Q: What does DFT-HSE06 give for an Au interstitial (Au$_\text{i}$) in β-Si$_{3}$N$_{4}$ [No. 176] (charge 0, spin 1/2, about C3h symmetry, nucleus: N with 3 Si at 1.75 to 1.77 Å, 2.54 Å from the atom with the most spin, mean of 3 alike)?
A: The ¹⁴N Fermi contact hyperfine constant is 11.8 MHz, the ¹⁴N anisotropic hyperfine constant b (A∥ = a + 2b) is 4.49 MHz, the e²Qq/h (¹⁴N) is -1.82 MHz, the quadrupole asymmetry parameter is 0.01, the Voronoi atomic spin population ρ is 0.084 electrons and the local s-channel spin population (PAW-sphere projection) is 0.005 electrons.

Q: What does PBEsol on HSE06 geometries give for the Fe-H pair (Fe$_\text{Ga}$–H$_\text{i}$) in wurtzite GaN (charge +1, spin 5/2, about C3v symmetry, nucleus: N with 1 Fe at 1.91 Å and 3 Ga at 1.95 to 1.99 Å, 1.91 Å from the atom with the most spin, mean of 3 alike)?
A: The ¹⁴N Fermi contact hyperfine constant is 3.11 MHz, the ¹⁴N anisotropic hyperfine constant b (A∥ = a + 2b) is 0.76 MHz, the e²Qq/h (¹⁴N) is -0.87 MHz and the Voronoi atomic spin population ρ is 0.238 electrons.